Simulation summary

Compound  System  Theory  Remark  Result
a-InGaO (In:Ga = 1:2)  Ga atom (bonded to 5 O at 1.87 to 2.05 Å), sample 7, generated by quenching, no defect introduced  HSE06 on r²SCAN geometries  such values missed their lab check; a learned potential made the glass  ⁷¹Ga C_Q -7.5 MHz
amorphous phase of In-Ga-Zn-O with 1:4:1 cation stoichiometry  Ga atom (bonded to 4 O at 1.77 to 1.86 Å), sample 6, generated by quenching, no defect introduced  r2SCAN  such values missed their lab check; a learned potential made the glass  ⁷¹Ga C_Q -21.4 MHz; asymmetry parameter η of the electric field gradient tensor 0.44